Formula; System; Theory; r(Zr–O_leaving) [Å]
fourth intermediate in the aqueous cleavage of the Zr-O bond of Zr(OH)3-OZr(OH)3 (a cluster model of ZrO2) by two HF; "3 further explicit waters, etchant at 1 mol/L, its parts already together, a path on which the metal first binds the new group; at this point: with the bond whole and a new group other than water on the metal"; B3LYP-D4/C-PCM; 2.502
third intermediate in the aqueous cleavage of the Zr-O bond of Zr(OSiH3)2(OH)-OSiH3 (a cluster model of a silicate of Zr) by HF2⁻; "3 further explicit waters, etchant at 1 mol/L, a path on which the metal first binds the new group; at this point: with the bond whole and a new group other than water on the metal"; B3LYP-D4/C-PCM; 2.327